hydroxylated α-Al2O3(1-102), with 4.1 terminal OH and 4.1 bridging OH per nm², after replacing 8.2 OH per nm² by Cl, 1.22 nm² cell / r²SCAN+rVV10 (remark: a rebuilt layer, which a real surface needn't reach; the starting surface has a lower form) / number of cleaved back bonds in the supercell: 10
Br-substituted β-Si3N4(0001) (rearranged, initially clean, 4.0 N replaced per nm², 3 Br per replaced N), A = 1.50 nm² per surface cell / r²SCAN+rVV10 (remark: a rebuilt layer, which a real surface needn't reach) / number of cleaved back bonds in the supercell: 5
AlN(0001) with 75% of the surface Al atoms terminated by NH2 and 25% by NH3, after adsorption of 8.0 HCl/nm², A = 1.00 nm² per surface cell / r²SCAN+rVV10 (remark: the polar slab has an unscreened field) / number of cleaved back bonds in the supercell: 0
Au(111) surface carrying 27.5 adsorbed fluorine atoms per nm², with no termination before adsorption, A = 0.87 nm² per surface cell / r²SCAN+rVV10 (remark: a rebuilt layer, which a real surface needn't reach) / number of cleaved back bonds in the supercell: 52